First-principles data

formula & symmetry & case & theory & result \\
\hline
Ir2AuZn3 & P4/mmm & (101) surface, 11.6 Å film & r²SCAN+SOC & density of states within about 0.2 eV of the Fermi level 0.422 states/eV per atom \\
tetragonal U$_2$SbN$_2$(1 0 1) & I4/mmm & 10.9 Å slab & r²SCAN & density of states within about 0.2 eV of the Fermi level 0.506 states/eV per atom; spin polarisation near the Fermi level 86.66 %; largest spin moment on one atom 1.713 μB \\
ScNi2Ge3 & I4/mmm & (001) surface, 11.9 Å film & r²SCAN & density of states within about 0.2 eV of the Fermi level 0.677 states/eV per atom \\
RuRh2Pt & I-4m2 & - & TM & density of states within about 0.2 eV of the Fermi level 1.215 states/eV per atom; mean Fermi velocity 4.393 10⁵ m/s \\